[r2SCAN] TiVC2 (Imma): density of electronic states g(E) within roughly 0.4 eV on either side of the Fermi level = 0.406 states/eV per atom
[PBE] hexagonal ZrTaN2 (P-6m2, No. 187), -2.25% [11-20] uniaxial strain: density of electronic states g(E) within roughly 0.2 eV on either side of the Fermi level = 0.347 states/eV per atom, mean Fermi velocity ⟨v_F⟩ = 4.513 10⁵ m/s, strain energy = 8.356 meV per atom, applied uniaxial stress (σ > 0 for tension) = -10.81 GPa
[HSE06] NaMnH3 (Pm-3m), +0.75% biaxial strain in the (111) plane (remark: not the ground state; doubtful: it includes the strain energy of another functional's geometry): strain energy = -2.858 meV per atom
[PBEsol] monoclinic scandium orthoniobate (P21, No. 4): average volume per atom = 10.8 Å³ per atom